Q: What does rev-vdW-DF2 give for CaAl₂PtPb in Fmm2?
A: The calculated band gap is 0.00 eV.

Task: estimate the PBEsol+DMFT result for TiTa₂AlC₂ in P6₃/mmc.
Answer: calculated band gap 0.00 eV